With r²SCAN+rVV10, we obtain for a shorted capacitor of polar (Pca21) HfO2 (111) between Ru(0001) electrodes (6 cation planes thick, hcp Ru strained to fit the film, abrupt single-domain model, polarization counted from cubic fluorite, with 1/2 O removed and 1/2 F added for each outermost cation at its top interface, polarized toward the top interface, at the interface that the polarization points away from) (remark: not checked against measurements) an areal density of O(film)–Ru(electrode) contacts of 11.1 per nm², a smallest interatomic separation between film-side O and electrode-side Ru of 1.98 Å, an average O(film)–Ru(electrode) contact distance of 2.21 Å, an areal density of Hf(film)–Ru(electrode) contacts of 33.4 per nm², a smallest interatomic separation between film-side Hf and electrode-side Ru of 2.97 Å and an average Hf(film)–Ru(electrode) contact distance of 3.44 Å.